| Crystal | Symmetry | System | Functional | Remark | IP [eV] |
|---|---|---|---|---|---|
| InGaTe2 | P63mc | sheet, 2 layers | PBE+D3(BJ) | doubtful | 4.87 |